DFT results

ordered inverse spinel SnZn2O4 (P4122), temperature: 600, bands: hse06, carriers: holes, doping: 19; r2SCAN's bands fitted to HSE06's (with spin-orbit coupling); E_CBM − E_VBM of the bands used (HSE06+SOC) 3.30 eV